Simulation summary

crystal & symmetry & case & method & remark & activation energy of diffusion with equilibrium vacancies [eV] & activation energy of diffusion at a fixed vacancy concentration [eV] \\
\hline
Cu & Fm-3m & K diffusion by exchange with a vacancy, on Cu's site, paired with a vacancy of Cu & optB86b-vdW on r2SCAN geometries & the same calculation in r2SCAN missed its lab check on differences between solutes & 1.21 & 0.07 \\